Simulation summary

Sr3PbTe4 in P4/mmm, neutral Sr interstitial, 32-atom cell / r²SCAN-L / calculated widest gap near the Fermi level: 0.909 eV / calculated gap between filled and empty levels: 0.909 eV